TaRu2Si [P4/mmm, tetragonal]
functional: PET-OMAD-S (machine-learned potential)
formation energy: -0.57 eV/atom